Calculated properties

optB88-vdW//rev-vdW-DF2 gives the reaction CH3C(C)C(C)CH2* + O* → CH2C(C)C(C)CH2* + OH* on Ru(0001) (remark: not checked against measurements) a reaction energy (each species adsorbed separately) of 0.78 eV.
optB88-vdW//rev-vdW-DF2 gives the reaction MoHCp2* → MoH(Cp)* + (Cp)* on Si-terminated tetragonal MoSi2(112) (remark: this method puts whole depositions too far uphill; the surface itself rearranges) a reaction energy (each species adsorbed separately) of -1.36 eV.
HSE06-D3(BJ)//r2SCAN+rVV10 gives the etch step (*Si)2Si(OH)2 + OH(g) → (*Si)Si(OH)3 + *Si• (OH• breaking the Si-Si back bond; once the site has reacted with 1 H2O) on Si(100)-(2×1), with one H on each dimer atom (1.18 nm² cell) (remark: not checked against measurements; its electronic state is in doubt) a reaction energy (from the separated reactants to the product) of -2.36 eV.
rev-vdW-DF2 predicts that the dissociation step Al(L)I* → Al(L)* + I* (L = N,N'-dimethylacetamidinate) on the Al/Co-terminated CoAl(110) slab (Me-amd: N,N'-dimethylacetamidinate) (remark: this method puts whole depositions too far uphill; a bond is so stretched that an adsorbate may be little more than its pieces) has a reaction energy (each species adsorbed separately) of -0.03 eV.
r2SCAN+rVV10 gives the reaction [C4H9O3P]H* + RuCp2 → [C4H9O3P]Ru(C5H5)* + CpH (RuCp2 = bis(cyclopentadienyl)ruthenium) at a full inhibitor layer of butylphosphonic acid (bound by BuPO3H2 → PC4H10O3* + ½ H2; 5.4 per nm²), less one molecule per cell, on clean (111) surface of copper (lateral cell area: 1.48 nm²) (remark: not checked against measurements; the reference layer relaxed to a lower form) a reaction energy (from the separated reactants to the adsorbed products) of 1.79 eV and a reaction energy (from the separated reactants to the separated products) of 3.34 eV.
PBE0-D3(BJ) on r2SCAN+rVV10 geometries gives the reaction Si-O + HBr → Si-Br + H-O of one molecule with one Si-O bond in organosilicate glass (SiCOH) with CH2 as a quarter of its bridges (modelled as Si32C16O48H32) (at one 1.64 Å bond picked for a low transition state, with the attacked Si bonded to 3 O and 1 C, and the leaving O to 2 Si at an angle of 135° to the bond) (remark: the same calculation in r2SCAN+rVV10 missed its lab check on reaction energies; the glass is a bond-switching model) a reaction energy (from the free gas and the empty glass, negative if favourable) of 0.31 eV.
rev-vdW-DF2 on r2SCAN+rVV10 geometries gives the reaction Si-H + H2O → Si-OH + H2 of one molecule with one Si-H bond in non-crystalline SiCN hydrogenated to 21 at.% H (cell formula Si₄₆N₃₂C₂₆H₂₈) (at one 1.49 Å bond picked for a low transition state and for a low product, with the attacked Si bonded to 1 H and 3 N, and the leaving H to 1 Si) (remark: the same calculation in r2SCAN+rVV10 missed its lab check on reaction energies; the glass is a bond-switching model; this glass's gap and easiest reactions may be those of defects) a reaction energy (from the free gas and the empty glass, with the by-product removed to the gas, negative if favourable) of -1.28 eV.
optB88-vdW//r2SCAN+rVV10 gives the reaction Ru(PhEt)(Et-chd) → C16H21Ru* + H* (by C-H scission; Ru(PhEt)(Et-chd) = (1-ethyl-1,4-cyclohexadiene)(ethylbenzene)ruthenium) on amorphous WO₃, OH coverage 4.1 nm⁻² (native WOx model) (lateral cell area: 1.46 nm²) (remark: not checked against measurements; one patch of a glass that a learned potential made; the path runs on past a lower product) a reaction energy (from the separated reactants to the adsorbed products) of -0.10 eV.
optB88-vdW//rev-vdW-DF2 predicts that SiH₃CH₂CHCH₂(ads) → SiH₂CH₂CHCH₂(ads) + H(ads) on CoSi(100) with mixed Co/Si termination (remark: not checked against measurements) has a reaction energy (each species adsorbed separately) of -0.35 eV.
rev-vdW-DF2 predicts that the bond-breaking step SiH₄* → SiH₃* + H* on oxygen-precovered molybdenum (110), 8.0 O nm⁻² (simulation cell of 1.12 nm² in the surface plane) (remark: not checked against measurements; the layer rearranges into a higher form than its reference, and a lower one may exist; an adsorbed state may be short-lived; it may split as it lands) has a reaction energy (each species adsorbed separately) of 0.21 eV.
ωB97M-V//r2SCAN+rVV10 predicts that the reaction O-H* + Hf(MeCp)2Me(OMe) → O-Hf(MeCp)2Me* + MeOH (Hf(MeCp)2Me(OMe) = methoxo(methyl)bis(methylcyclopentadienyl)hafnium) at a full inhibitor layer of (dimethylamino)trimethylsilane (bound by SiMe3(NMe2) + H* → SiC3H9* + C2H7N; 2.8 per nm²), less one molecule per cell, on amorphous SiO₂ film surface with an areal OH density of 4.1/nm² (lateral cell area: 1.45 nm²) (remark: not checked against measurements; one patch of a glass that a learned potential made; the separated products may be too high; the slab has a lower form) has a reaction energy (from the separated reactants to the separated products) of 0.02 eV.
RPBE//rev-vdW-DF2 gives the surface step Si₂H₆* + Br* ⟶ SiH₃SiH₂* + HBr* on TaSi₂(10-12) terminated by Si (remark: not checked against measurements; an adsorbate has partly split) a reaction energy (each species adsorbed separately) of 0.92 eV.
optB88-vdW//rev-vdW-DF2 gives H loss from cyclo[C(CH₂CH₃)(O)CHCHCHCH]* to the surface, giving cyclo[C(CH₂CH₃)(O)CHCCHCH]* + H*, on Ir(211) (remark: not checked against measurements) a reaction energy (each species adsorbed separately) of 0.48 eV.
rev-vdW-DF2 predicts that AlClI* -> AlCl* + I* on γ-TiAl(110) with Al termination (remark: this method puts whole depositions too far uphill) has a reaction energy (each species adsorbed separately) of 0.16 eV.
optB88-vdW//rev-vdW-DF2 gives hydrogen transfer from adsorbed CH₃NH₂ to the Si-terminated HfSi(210) surface (b < c < a setting) to form adsorbed CH₃NH (remark: not checked against measurements) a reaction energy (each species adsorbed separately) of 0.39 eV.
RPBE//r2SCAN+rVV10 predicts that the reaction Ru(dmbd)(CO)3 → Ru(dmbd)(CO)2* + CO* (dissociative adsorption; dmbd = 2,3-dimethylbutadiene) on uncovered TiN(100) surface (1.16 nm² slab cell) (remark: not checked against measurements; a further reaction gives a lower product) has a reaction energy (from the separated reactants to the product) of 1.25 eV.
rev-vdW-DF2 gives the reaction MoOI4* → MoI4* + O* on Si-terminated Mo3Si(110) (remark: this method puts whole depositions too far uphill) a reaction energy (each species adsorbed separately) of -0.40 eV.
optB88-vdW//rev-vdW-DF2 gives c-[C(CHCH₃)CHCHCHCH]* + O* → c-[C(CHCH₂)CHCHCHCH]* + OH* on Co(0001) (remark: not checked against measurements) a reaction energy (each species adsorbed separately) of 0.10 eV.
r2SCAN+rVV10 predicts that the reaction SnCl4(g) + H* → SnCl3* + HCl(g) (exchange with a surface group; the two bonds swap partners) at a surface Ge atom next to Ge on hydrogen-passivated silicon (001) surface with 2×1 periodicity (2.36 nm² slab cell) (remark: not checked against measurements; other bonds change too) has a reaction energy (from the separated reactants to the separated products) of -0.49 eV, a reaction energy (from the separated reactants to the adsorbed products, before desorption) of -0.77 eV and a desorption energy of the gaseous product of 0.28 eV.
rev-vdW-DF2 predicts that the reaction Al(N(CH3)2)2(Cp)* → Al(N(CH3)2)2* + (Cp)* on Al-terminated Al3Ta(110) (remark: this method puts whole depositions too far uphill) has a reaction energy (each species adsorbed separately) of 0.10 eV.
RPBE//rev-vdW-DF2 gives the CH₃CNC* → CH₃C* + CN* reaction on nickel-terminated δ-Ni₂Si(100) (axes b < a < c) (remark: not checked against measurements) a reaction energy (each species adsorbed separately) of -0.36 eV.
rev-vdW-DF2 gives SiCl₂(ads) → SiCl(ads) + Cl(ads) on the W(110) surface (remark: not checked against measurements) a reaction energy (each species adsorbed separately) of -1.28 eV.
HSE06-D3(BJ)//r2SCAN+rVV10 predicts that the reaction Ru(tmm)(CO)3 → Ru(tmm)(CO)2* + CO (Ru(tmm)(CO)3 = tricarbonyl(trimethylenemethane)ruthenium) at a full inhibitor layer of aniline (bound by aniline + OH* → C6H6N* + H2O; 4.2 per nm²), less one molecule per cell, on Cu₂O(100) with 5.6 bridging OH per 100 Å² (model for the native oxide on copper) (lateral cell area: 1.43 nm²) (remark: not checked against measurements) has a reaction energy (from the separated reactants to the adsorbed products) of 1.68 eV and a reaction energy (from the separated reactants to the separated products) of 1.45 eV.
r2SCAN+rVV10 gives the reaction OH* + imidazole → N2C3H3* + H2O on amorphous HfO₂ film surface with an areal OH density of 6.7/nm² (lateral cell area: 1.19 nm²) (remark: not checked against measurements; one patch of a glass that a learned potential made; other bonds change too) a reaction energy (from the separated reactants to the separated products) of 1.08 eV and a desorption energy of the gaseous product of 2.02 eV.